| Compound | Space group | System | Method | Result |
|---|---|---|---|---|
| orthorhombic LiAg2Br3 | Cmmm | - | WC | wavenumber of the lowest-lying optical phonon at the Brillouin zone centre (negative if imaginary) 23.32 cm-1 |
| orthorhombic PdAuSn8 | C222 | - | MACE-MPA-0 (machine-learned potential) | wavenumber of the lowest-lying optical phonon at the Brillouin zone centre (negative if imaginary) 27.56 cm-1 |
| Mg2SnSiN4 | I-4 | - | GGA-PBEsol | wavenumber of the lowest-lying optical phonon at the Brillouin zone centre (negative if imaginary) 225.7 cm-1; mean clamped-ion dielectric constant 5.222 |
| orthorhombic PtNiGeSi | Pmn2_1 | - | GGA-PBEsol | wavenumber of the lowest-lying optical phonon at the Brillouin zone centre (negative if imaginary) 74.43 cm-1 |
| orthorhombic CuIn4 | Ccce | - | PET-OMAD-S (machine-learned potential) | wavenumber of the lowest-lying optical phonon at the Brillouin zone centre (negative if imaginary) 27.39 cm-1 |
| orthorhombic MoGeSi | Pmn2_1 | - | PET-OMat-S (machine-learned potential) | wavenumber of the lowest-lying optical phonon at the Brillouin zone centre (negative if imaginary) 115.4 cm-1 |
| Co2SbAsS2 | P21 | - | PET-OMat-S (machine-learned potential) | wavenumber of the lowest-lying optical phonon at the Brillouin zone centre (negative if imaginary) 111.3 cm-1 |
| ScInN2 | P4/mmm | - | SevenNet-0 (machine-learned potential) | wavenumber of the lowest-lying optical phonon at the Brillouin zone centre (negative if imaginary) 152.8 cm-1 |
| tetragonal CdHg4Te5 | I-4m2 | - | Stillinger-Weber (force field) | wavenumber of the lowest-lying optical phonon at the Brillouin zone centre (negative if imaginary) 30.51 cm-1 |
| Pt2Pd4GeSi2 | Amm2 | - | SevenNet-l3i5 (machine-learned potential) | wavenumber of the lowest-lying optical phonon at the Brillouin zone centre (negative if imaginary) 47.56 cm-1 |
| orthorhombic BaSrCuO3 | Imm2 | - | SevenNet-l3i5 (machine-learned potential) | wavenumber of the lowest-lying optical phonon at the Brillouin zone centre (negative if imaginary) 96.61 cm-1 |
| PdNi2 | P-3m1 | - | PET-OMat-S (machine-learned potential) | wavenumber of the lowest-lying optical phonon at the Brillouin zone centre (negative if imaginary) 96.18 cm-1 |
| rhombohedral Pb4SnSeTe4 | R3m | - | PET-OMAD-S (machine-learned potential) | wavenumber of the lowest-lying optical phonon at the Brillouin zone centre (negative if imaginary) 30.93 cm-1 |
| rhombohedral InGa2Al2Sb5 | R3m | - | MACE-MPA-0+D3(BJ) (machine-learned potential) | wavenumber of the lowest-lying optical phonon at the Brillouin zone centre (negative if imaginary) 29.42 cm-1 |
| rhombohedral C | R-3m | ultrathin sheet, 4-layer | r2SCAN+rVV10 | wavenumber of the lowest-lying optical phonon at the Brillouin zone centre (negative if imaginary) -30.35 cm-1 |
| Si9C | R3m | - | PET-MAD-S 1.6 (machine-learned potential) | wavenumber of the lowest-lying optical phonon at the Brillouin zone centre (negative if imaginary) 89.08 cm-1 |
| orthorhombic InAl4Sb5 | Imm2 | - | PET-OMat-S (machine-learned potential) | wavenumber of the lowest-lying optical phonon at the Brillouin zone centre (negative if imaginary) 40.93 cm-1 |
| orthorhombic HFeSe2 | Pnnm | - | PET-OMat-S (machine-learned potential) | wavenumber of the lowest-lying optical phonon at the Brillouin zone centre (negative if imaginary) 134.4 cm-1 |
| trigonal Ca2SbCl | P3m1 | - | GGA-PBEsol | wavenumber of the lowest-lying optical phonon at the Brillouin zone centre (negative if imaginary) 75.23 cm-1; mean clamped-ion dielectric constant 5.667; long-wavelength index of refraction (isotropic average) 2.381 |
| hexagonal AgCuAl2O4 | P-6m2 | - | GGA-PBE | wavenumber of the lowest-lying optical phonon at the Brillouin zone centre (negative if imaginary) 62.73 cm-1; mean clamped-ion dielectric constant 5.672 |
| Zr2GaBi | Amm2 | - | PET-OMAD-S (machine-learned potential) | wavenumber of the lowest-lying optical phonon at the Brillouin zone centre (negative if imaginary) 52.26 cm-1 |
| hexagonal HfMoN2 | P-6m2 | - | GGA-PBE | wavenumber of the lowest-lying optical phonon at the Brillouin zone centre (negative if imaginary) 145.9 cm-1 |
| HfTa2Nb2C5 | Imm2 | - | GGA-PBEsol | wavenumber of the lowest-lying optical phonon at the Brillouin zone centre (negative if imaginary) 114.5 cm-1 |
| In3PSb2 | Imm2 | - | GGA-PBEsol | wavenumber of the lowest-lying optical phonon at the Brillouin zone centre (negative if imaginary) 34.44 cm-1 |
| rhombohedral NiCu4 | R-3m | - | EAM (force field) | wavenumber of the lowest-lying optical phonon at the Brillouin zone centre (negative if imaginary) 64.83 cm-1 |
| rhombohedral ScAlO3 | R3c | - | DFT-LDA | wavenumber of the lowest-lying optical phonon at the Brillouin zone centre (negative if imaginary) 244.5 cm-1; mean clamped-ion dielectric constant 4.225; long-wavelength index of refraction (isotropic average) 2.055; Δn (ne − no) -0.064 |
| monoclinic Pd2Ni3 | C2/m | - | MACE-MPA-0 (machine-learned potential) | wavenumber of the lowest-lying optical phonon at the Brillouin zone centre (negative if imaginary) 103.9 cm-1 |
| trigonal SnSi2Ge3 | P3m1 | - | MACE-MPA-0 (machine-learned potential) | wavenumber of the lowest-lying optical phonon at the Brillouin zone centre (negative if imaginary) 55.93 cm-1 |
| ZrTa4C5 | C2/m | - | PET-MAD-S 1.6 (machine-learned potential) | wavenumber of the lowest-lying optical phonon at the Brillouin zone centre (negative if imaginary) 78.44 cm-1 |
| NiAg2Cu2Al5 | Cm | - | MACE-MPA-0 (machine-learned potential) | wavenumber of the lowest-lying optical phonon at the Brillouin zone centre (negative if imaginary) 67.54 cm-1 |
| orthorhombic HfPtSi2 | Pmn2_1 | - | MACE-MPA-0 (machine-learned potential) | wavenumber of the lowest-lying optical phonon at the Brillouin zone centre (negative if imaginary) 53.37 cm-1 |
| tetragonal CoNiAl2 | I4/mmm | - | EAM (force field) | wavenumber of the lowest-lying optical phonon at the Brillouin zone centre (negative if imaginary) 166.7 cm-1 |